r²SCAN molecular dynamics predicts that one impact of a neutral 15 eV He atom on bare W(100) (incident along the normal, on a line that passes 0.77 Å from W at the top and 1.23 Å from W 1.5 Å below the top, slab at 0 K, depths below the host's highest atom, negative above it) (remark: one trajectory, not a mean) has an increase in potential energy at t = 16.9 fs of 2.67 eV, an increase in potential energy at t = 22.3 fs of 4.12 eV, an increase in potential energy at t = 28 fs of 0.50 eV, an increase in potential energy at t = 30.5 fs of 0.29 eV, an increase in potential energy at t = 35.5 fs of 0.19 eV and an increase in potential energy at t = 81.2 fs of 0.59 eV.
r²SCAN molecular dynamics predicts that the recoil ejection of SiH3 from the surface of Si(111), with one H on each top Si atom, then modified (added H: 5.2 per nm²) (kick along the outward normal to the group SiH3 as a whole, which has 1 Si-Si bond to the surface and whose Si lies 0.55 Å below the highest atom, 1.15 nm² cell at 0 K, one trajectory after a recoil of 3.931 eV) has an increase in potential energy at t = 10.56 fs of 0.66 eV, an increase in potential energy at t = 23.3 fs of 1.57 eV, an increase in potential energy at t = 38.7 fs of 2.35 eV, an increase in potential energy at t = 58.5 fs of 3.02 eV and an increase in potential energy at t = 87.1 fs of 3.43 eV.
r²SCAN molecular dynamics predicts that the recoil ejection of F from the surface of fluorinated monoclinic HfO2(001), with 7.6 bridging F per nm² (single trajectory, topmost F bonded to 2 Hf atoms of the slab and given 8.735 eV of kinetic energy along the outward normal, 1.06 nm² supercell, T = 0 K) (remark: the fragment may still share charge with the slab where its flight was stopped) has an increase in potential energy at t = 55.83 fs of 6.32 eV.
r²SCAN molecular dynamics gives one impact of a neutral 6.8 eV Xe atom on bare Pt(111) slab (incident at 30° from the normal, on a line that passes 0.61 Å from Pt at the top and 0.42 Å from Pt 2.3 Å below the top, slab at 0 K, depths below the host's highest atom, negative above it) (remark: one trajectory, not a mean) an increase in potential energy at t = 118.7 fs of 4.31 eV, an increase in potential energy at t = 160.2 fs of 2.83 eV, an increase in potential energy at t = 196.2 fs of 2.66 eV, an increase in potential energy at t = 232.2 fs of 3.09 eV, an increase in potential energy at t = 268.2 fs of 2.98 eV and an increase in potential energy at t = 304.2 fs of 2.50 eV.